Calculated properties

When migration of the platinum interstitial in TiN (space group Fm-3m) is calculated with PBEsol on r2SCAN geometries (remark: not checked against measurements), the barrier to long-range 3D migration is 0.67 eV, the E_sol of Pt at the highest saddle point (μ_Pt = E_bulk) is 11.72 eV, the energy cost of the true interstitial over the most stable form, where it replaces a host atom on its site is 0.36 eV and the activation energy for migration as a true interstitial, with no stop on a host atom's site is 0.31 eV.